DFT results

Calculations on a Zn atom (bonded to 4 O; 3.62 Å from the defect) at interstitial H (charge -1; as a hydroxyl; nearest metals Ga at 2.4 Å, In at 2.5 Å, Zn at 2.6 Å, In at 2.7 Å and Zn at 2.7 Å) in amorphous InGaZnO4 quenched at 270 K/ps with r²SCAN (remark: not checked against measurements; a learned potential made the glass; it may ionize in a larger cell; metals trap two of the electrons, and in HSE06 such forms are almost never as stable as charge +1; includes a lasting rearrangement of the glass; without the cell's charged background, about 0.2 eV higher per unit of positive charge; with the core hole its sign may differ) yield an initial-state Zn 1s binding energy relative to the average for zinc in the defect-free film of 0.03 eV and a Zn 1s binding energy shift without final-state effects, relative to the same atom in the absence of the defect of -0.03 eV.
Calculations on the point defect Ta(Al) in wurtzite AlN (P63mc) (q = +2, without phonon-carrier scattering, orientational average) with HSE06 (partly with r2SCAN force constants) + T-matrix and Boltzmann transport (remark: the same calculation in r2SCAN missed its lab check on dopants that give free carriers; the defect's scattering is probably a little low) yield a κph (T = 300 K, n_def = 1 × 10¹⁷ cm⁻³) of 337 W m⁻¹ K⁻¹, a lattice thermal conductivity κL (300 K, 1e18 defects/cm³) of 315 W m⁻¹ K⁻¹, a lattice thermal conductivity at room temperature for a defect concentration of 1 × 10¹⁹ cm⁻³ of 235 W m⁻¹ K⁻¹, a 300 K lattice thermal conductivity at a defect density of 1E20 cm-3 of 103 W m⁻¹ K⁻¹ and a lattice thermal conductivity at room temperature for a defect concentration of 1 × 10²¹ cm⁻³ of 26.3 W m⁻¹ K⁻¹.
Calculations on the Sb(Si)-Ga(Si) associate in zinc blende SiGe (an ordered alloy, charge 0, atom: Sb with 4 Ge at 2.61 to 2.62 Å, part of the defect) with r2SCAN ΔSCF (remark: such values missed their lab check, which had only other elements; one k-point can split like atoms by about 0.3 eV) yield a Sb 3d core-level shift with respect to Sb_Si in the +1 charge state of -0.30 eV, an initial-state Sb 3d binding-energy shift with respect to the Sb_Si defect with charge +1 of -0.30 eV and a final-state contribution to the Sb 3d core-level shift relative to Sb on the Si site in charge state +1 of 0.00 eV.
Calculations on the point defect N(As) in zinc blende GaAs (F-43m) (charge 0, atom: As with 4 Ga at 2.45 to 2.50 Å, 3.9 Å from the defect) with r²SCAN yield a net Bader charge on As in the ground state of -0.67 e and a change in As Bader charge relative to the perfect crystal of 0.00 e.
With HSE06 ΔSCF on r2SCAN+rVV10 geometries, we obtain for a surface O atom (bonded to Si, and to W of the adsorbate; 0.8 Å below the adsorbate-free surface's top heavy atom) beside reacted WF6 (split into F5W (on O) and F (on Si)) on dried a-SiO2 with strained, exposed Si atoms and 1.4 free OH groups per nm² (surface coverage 0.69 nm⁻²) (remark: its lab check passed, but had no case like this; one small patch, and a learned potential made the glass; the surface is metastable, as it has a lower form; other products may be lower) a binding energy Eb of the oxygen 1s level with respect to the vacuum level of the surface without adsorbates (calibrated to one measured line) of 538.62 eV and an O 1s CLS relative to the substrate component of 0.46 eV.
With rev-vdW-DF2, we obtain for CH2C(O)CHCO on Ni(111) (remark: this method missed its lab check) an energy of formation from CH4(g), H2O(g) and H2(g) of 4.78 eV.
Calculations on wurtzite Al0.75Sc0.25N with Gd on 4.17% of the cation sites (stress-free, one quasi-random Al34Sc12Gd2N48 cell, uniform polarization reversal through the layered hexagonal structure) with r2SCAN+rVV10 (remark: this method missed its lab check; real films switch at far lower fields) yield a forward intrinsic coercive field (maximum-slope estimate from the switching path) of 18.7 MV/cm and an intrinsic coercive field for backward switching, from the steepest slope of the energy path of 17.9 MV/cm.
Calculations on the Pt(Si)-N(Si) associate in diamond cubic Si (Fd-3m) (charge 0, spin 1/2, about C1 symmetry, nucleus: Si with 4 Si at 2.35 to 2.38 Å, 3.81 Å from the atom with the most spin) with DD-PBE0 on HSE06 geometries (remark: this charge is never the stable one; the isotropic part lacks core polarization) yield an isotropic part of the ²⁹Si hyperfine tensor of -34.7 MHz and a b(²⁹Si) (A∥ = a + 2b) of -4.00 MHz.
Calculations on the gas-phase dissociative ionization e⁻ + Ru(C6H6)(chd) → Ru(C6H6) + chd⁺ + 2 e⁻ (chd: 1,3-cyclohexadiene) with ωB97M-V//ωB97X-D3(BJ) (remark: not checked against measurements; the double hybrid and the other functionals disagree) yield a thermodynamic energy threshold E_thr at 0 K of 11.31 eV.
With RPBE//rev-vdW-DF2, we obtain for the reaction IrCp(CO)2* + O* → Ir(cyclo[CCHCHCHCH])(CO)2* + OH* on Ir(111) an activation energy Ea (reference: reactants adsorbed separately) of 1.21 eV.
With RPBE//rev-vdW-DF2, we obtain for CHCHCCHCH* dissociation into CHCHCCH* and CH* on Cu(111) (remark: not checked against measurements) an energy of reaction with all species adsorbed separately of 1.50 eV.
Calculations on the O(C)-B(C) associate in 4H-SiC (4H polytype, charge 0, spin 1/2, on the hexagonal site of C and the quasi-cubic site of C, about Cs symmetry, nucleus: Si with 4 C at 1.86 to 1.89 Å, 2.9 Å from the atom with the most spin, mean of 2 alike) with r2SCAN on HSE06 geometries (remark: the isotropic part lacks core polarization) yield an isotropic part of the ²⁹Si hyperfine tensor of -42.6 MHz and a b(²⁹Si) (A∥ = a + 2b) of -2.11 MHz.
With RPBE//rev-vdW-DF2, we obtain for BH2OC(CH3)(CHC(CH3)(O))* → BHOC(CH3)(CHC(CH3)(O))* + H* on Co(0001) (remark: not checked against measurements) an energy of reaction with all species adsorbed separately of -0.35 eV.
Calculations on the reactant complex of the gas-phase reaction Si(CH3)3(N(CH3)2) + Si(NH2)(OSiH3)3 → Si(CH3)3(NHSi(OSiH3)3) + HN(CH3)2 (singlet; second reactant: a molecular model of an amino group on oxide; surface modeled: silicon oxynitride) with r2SCAN-D4//ωB97X-D3(BJ) (remark: not checked against measurements) yield an enthalpy relative to the separated reactants at 298 K of -32.0 kJ mol⁻¹.
Calculations on polar orthorhombic (Pca21) ZrO2 with Si on 6.25% of the cation sites ((111) film at -1% biaxial strain, one quasi-random Zr30Si2O64 cell) with r2SCAN+rVV10 (remark: not checked against measurements) yield an εr^S (static, mean) of 27.2, a static relative permittivity εr along the film normal at constant strain of 28.2, an average high-frequency dielectric constant ε∞ of 4.92, a clamped static relative permittivity along a (long axis) of 19.3, a static dielectric constant along b at fixed strain of 28.6 and a static dielectric constant along the polar c axis at fixed strain of 33.8.
Calculations on gaseous CrBr2⁻ (sextet, anion of: chromium dibromide) with ωB97X-D3(BJ) yield a Cr Hirshfeld charge of 0.03 e, a Hirshfeld charge on each Br atom of -0.51 e, a Hirshfeld atomic spin population of chromium of 4.79 and a per-atom Br Hirshfeld spin population of 0.10.